We ran LDA on CaIrSn in P4/nmm, No. 129 (under biaxial strain of -1.5% in the (001) plane) and found that its N(E) within ~0.2 eV of E_F is 0.527 states/eV per atom.
When ZrNi4Cu in F-43m is calculated with r²SCAN+rVV10, the N(E) within ~0.2 eV of E_F is 0.559 states/eV per atom.
When ZnAu2Sn in Pm is calculated with optB86b-vdW, the N(E) within ~0.2 eV of E_F is 0.322 states/eV per atom and the average Fermi velocity is 8.844 10⁵ m/s.
When MgMoIr2 in P4/mmm, No. 123 is calculated with WC, the N(E) within ~0.2 eV of E_F is 0.596 states/eV per atom and the average Fermi velocity is 5.684 10⁵ m/s.
We ran HSE06 on PtCu2In in P4/mmm and found that its N(E) within ~0.2 eV of E_F is 0.297 states/eV per atom and its average Fermi velocity is 9.110 10⁵ m/s.
When Nb2Ti2CN in Pm, No. 6 is calculated with r2SCAN, the N(E) within ~0.2 eV of E_F is 0.439 states/eV per atom, the unscreened plasma energy averaged over polarisation directions is 2.986 eV and the (ρλ)_avg over directions is 18.41 10⁻¹⁶ Ω m².
We ran PBEsol on TiMoGe in I4/mmm, No. 139 and found that its N(E) within ~0.2 eV of E_F is 0.662 states/eV per atom, its unscreened plasma energy averaged over polarisation directions is 4.344 eV, its in-plane Drude plasma frequency is 4.336 eV, its c-axis Drude plasma frequency is 4.359 eV, its (ρλ)_avg over directions is 11.93 10⁻¹⁶ Ω m² and its ρλ figure of merit for basal-plane transport is 12.15 10⁻¹⁶ Ω m².
When Hf2Ge in I4/mcm, No. 140 (+3% uniaxial strain parallel to [100]) is calculated with MS0 (remark: doubtful), the N(E) within ~0.2 eV of E_F is 0.354 states/eV per atom.
We ran r2SCAN on Ag5Al in P4/mmm (-0.75% uniaxial strain along [100]) and found that its N(E) within ~0.2 eV of E_F is 0.271 states/eV per atom, its energy difference ΔE with respect to the unstrained lattice is 0.255 meV per atom and its applied uniaxial stress (σ > 0 for tension) is -0.796 GPa.
When MoZnAl2 in I-4m2, No. 119 is calculated with WC (remark: doubtful: the average over energy may be far from the value at the Fermi level itself, and can even change the other way), the N(E) within ~0.2 eV of E_F is 0.140 states/eV per atom.
When Mg2GaSi in Amm2 (-2.25% uniaxial strain along [100]) is calculated with LDA, the N(E) within ~0.2 eV of E_F is 0.222 states/eV per atom, the average Fermi velocity is 8.353 10⁵ m/s, the energy difference ΔE with respect to the unstrained lattice is 3.825 meV per atom and the applied uniaxial stress (σ > 0 for tension) is -3.001 GPa.
We ran PBEsol on RuAl7 in Pmmm, No. 47 and found that its N(E) within ~0.2 eV of E_F is 0.409 states/eV per atom, its modulus of rigidity (Hill average) is 48.58 GPa, its VRH Young's modulus is 127.1 GPa, its Poisson's ratio (Hill) is 0.308, its longitudinal acoustic velocity (polycrystalline average) is 6.657 km/s and its polycrystalline transverse sound velocity is 3.507 km/s.
When MgGa2 in R32, No. 155 is calculated with r²SCAN+rVV10, the N(E) within ~0.2 eV of E_F is 0.329 states/eV per atom.
We ran SCAN on Mo4VRu in P4/mmm, No. 123 and found that its N(E) within ~0.2 eV of E_F is 0.841 states/eV per atom.
When NiTe in R-3m, No. 166 is calculated with HSEsol, the N(E) within ~0.2 eV of E_F is 0.527 states/eV per atom and the average Fermi velocity is 6.488 10⁵ m/s.
We ran r2SCAN on Ga2AlBSb4 in P3m1, No. 156 (under biaxial strain of -2% in the (0001) plane) and found that its N(E) within ~0.2 eV of E_F is 0.029 states/eV per atom, its energy difference ΔE with respect to the unstrained lattice is 9.403 meV per atom and its mean biaxial stress (tension positive) is -2.961 GPa.
When ordered Sr0.5Ca0.5ZnSn in P3m1, No. 156 is calculated with HSE12s (remark: doubtful: it relaxed to a cell whose proportions differ from the given one's by over 8%), the N(E) within ~0.2 eV of E_F is 0.098 states/eV per atom.
When Y5RuAl4 in P4/mmm, No. 123 (keeping the Sc5RuAl4 lattice) is calculated with MS-PBEl, the N(E) within ~0.2 eV of E_F is 0.253 states/eV per atom.
When CdCu6Si in P-6m2, No. 187 is calculated with r2SCAN, the N(E) within ~0.2 eV of E_F is 0.299 states/eV per atom.
We ran HSE12s on CuS in Pmmn, No. 59 and found that its N(E) within ~0.2 eV of E_F is 0.728 states/eV per atom and its average Fermi velocity is 4.144 10⁵ m/s.
We ran PBEsol on CuGaZn in P4/nmm, No. 129 (keeping the CuGaAl lattice) and found that its N(E) within ~0.2 eV of E_F is 0.338 states/eV per atom, its unscreened plasma energy averaged over polarisation directions is 8.660 eV, its in-plane Drude plasma frequency is 8.930 eV, its c-axis Drude plasma frequency is 8.093 eV, its (ρλ)_avg over directions is 8.066 10⁻¹⁶ Ω m² and its ρλ figure of merit for basal-plane transport is 7.569 10⁻¹⁶ Ω m².
When CaPdCuZn in R3m is calculated with WC, the N(E) within ~0.2 eV of E_F is 0.409 states/eV per atom and the average Fermi velocity is 7.673 10⁵ m/s.
We ran HISS on Ta2WB6 in R-3m, No. 166 and found that its N(E) within ~0.2 eV of E_F is 0.280 states/eV per atom.
We ran r2SCAN on Co2Sn3Pb in Fmm2, No. 42 (under an applied pressure of 2 GPa) and found that its N(E) within ~0.2 eV of E_F is 0.479 states/eV per atom.
We ran SG4 on NbSnS2Se2 in P-3m1, No. 164 (under biaxial strain of -1.2% in the (0001) plane) and found that its N(E) within ~0.2 eV of E_F is 0.359 states/eV per atom.
When Ca2Mg3Pd2 in C2/m, No. 12 (under biaxial strain of +2% in the (001) plane) is calculated with PBEsol, the N(E) within ~0.2 eV of E_F is 0.521 states/eV per atom, the energy difference ΔE with respect to the unstrained lattice is 4.037 meV per atom and the mean biaxial stress (tension positive) is 1.360 GPa.
When AuZn3 in P63/mmc, No. 194 (keeping the PdZn3 lattice) is calculated with HSE12s, the N(E) within ~0.2 eV of E_F is 0.203 states/eV per atom.
We ran MS2 on MoCuAl2 in P4/mmm, No. 123 and found that its N(E) within ~0.2 eV of E_F is 0.394 states/eV per atom, its average Fermi velocity is 4.718 10⁵ m/s, its spin polarization near E_F is 32.41 % and its largest single-site spin moment (m_max) is 0.482 Bohr magnetons.
When NiAl4Ga in P4/mmm, No. 123 (keeping the NiAl4Si lattice) is calculated with TM, the N(E) within ~0.2 eV of E_F is 0.237 states/eV per atom.
We ran OFR2 on Co3CuAl2 in P4mm, No. 99 and found that its N(E) within ~0.2 eV of E_F is 0.624 states/eV per atom, its spin polarization near E_F is -34.25 % and its largest single-site spin moment (m_max) is 1.469 Bohr magnetons.
We ran PBEsol on MgTi2C in R3m, No. 160 and found that its N(E) within ~0.2 eV of E_F is 0.693 states/eV per atom, its average Fermi velocity is 2.698 10⁵ m/s, its modulus of rigidity (Hill average) is 35.61 GPa, its VRH Young's modulus is 95.64 GPa, its elastic stiffness constant C11 is 229.5 GPa and its elastic stiffness constant C12 is 77.71 GPa.
We ran rVV10 on SnSiC3 in R-3m, No. 166 (keeping the GeSiC3 lattice) and found that its N(E) within ~0.2 eV of E_F is 0.120 states/eV per atom.